Task: estimate the AM05 result for Zn_{Mn} (10-fold site) in MnRhBi₃ [No. 12] (1 in every 6 substituted) (remark: doubtful: it includes the strain energy of another functional's geometry).
Answer: substitutional energy -1.02 eV

Task: estimate the DFT (PBEsol) result for Pb₂Sn₂SeTe₃(10-10) [No. 166] (6.4 Å thick).
Answer: E_surf 0.40 J/m²